Computed values

Task: estimate the TPSS result for FeAlGe [P4/nmm] (remark: doubtful: it includes the strain energy of another functional's geometry).
Answer: ΔH_f -0.26 eV/atom

Q: What does WC give for TaMn2Ga [P4/mmm]?
A: The ΔH_f is -0.20 eV/atom.

Task: estimate the LDA result for RbTlAu2I4 [I222] (remark: doubtful: it includes the strain energy of another functional's geometry).
Answer: ΔH_f -0.68 eV/atom

Q: What does LDA give for B5P2AsSb2 [P1] (P1 order with 56% unlike pairs) (remark: doubtful: it includes the strain energy of another functional's geometry)?
A: The ΔH_f is 0.01 eV/atom.

Q: What does mBEEF give for Sc2PtAgAl4 [Amm2] (remark: doubtful: it includes the strain energy of another functional's geometry)?
A: The ΔH_f is -0.79 eV/atom.

Task: estimate the PBEsol result for kesterite Cu2HgSnSe4.
Answer: ΔH_f -0.26 eV/atom

Task: estimate the r²SCAN+rVV10 result for Ta2Al2O2BrCl7 [P1].
Answer: ΔH_f -1.73 eV/atom

Q: What does SG4 give for CdPbAs2 [Amm2] (remark: doubtful: it includes the strain energy of another functional's geometry)?
A: The ΔH_f is 0.16 eV/atom.